PBEsol on HSE06 geometries run on zinc-blende GaAs, substitutional zinc on the gallium site paired with a gallium-on-arsenic antisite (Zn(Ga)–Ga(As)), charge 0, spin 1/2, about Cs symmetry, nucleus: As with 4 Ga at 2.46 to 2.48 Å, 3.77 Å from the atom with the most spin, mean of 2 alike (remark: probably depends on the cell's size; the isotropic part lacks core polarization; in a test radical the isotropic part was over 25% off the all-electron value) finished: ⁷⁵As isotropic hyperfine coupling constant a_iso = 18.5 MHz, ⁷⁵As anisotropic hyperfine constant b (A∥ = a + 2b) = 10.0 MHz